According to HSE06+D3, triclinic C<sub>3</sub>H<sub>5</sub>N<sub>9</sub> (space group P-1) ((001)-plane biaxial strain: -3%) has a lattice constant a of 4.741 Å, a lattice constant b of 5.703 Å, a lattice constant c of 12.47 Å, a volumetric mass density of 1.717 g/cm3, an average nearest-neighbor distance of 1.186 Å and a shortest N nearest-neighbour distance of 1.018 Å.